Within one-shot HSE06 on r2SCAN+rVV10 orbitals and geometries, a freestanding (101)-oriented nonpolar Pbcn HfO$_2$ thin film with a thickness of 12 cation layers (indexed on a 4.9 × 5.7 × 5.2 Å cell, bare) (remark: this method missed its lab check; the k-mesh can miss a band edge) is found to have an ionisation potential from the bulk valence band maximum averaged over the two faces of 8.00 eV.
Within one-shot HSE06 on r2SCAN+rVV10 orbitals and geometries, a free-standing (111) film of 2 cation layers cut from cubic P-43m ZrO2 (bare) (remark: not checked against measurements; the film left that phase as it relaxed, and what it became depends on the search; the k-mesh can miss a band edge) is found to have a VBM depth below the mean vacuum level of the two faces of 7.89 eV, an electron affinity E$_{vac}$ − E$_C$ (avg. of both sides) of 2.29 eV and a theoretical bandgap (counting any surface states) of 5.60 eV.
Within HSE06 on r2SCAN+rVV10 geometries, a freestanding (100)-oriented nonpolar Pbcn Hf$_{0.5}$Zr$_{0.5}$O$_2$ thin film with a thickness of 6 cation layers (indexed on a 4.9 × 5.7 × 5.2 Å cell, Hf and Zr in alternate planes, with 1 H2O taken up on each face per 30 Å² cell) (remark: this method missed its lab check; sensitive to the arrangement of H; the k-mesh can miss a band edge) is found to have an ionisation potential from the bulk valence band maximum averaged over the two faces of 7.91 eV.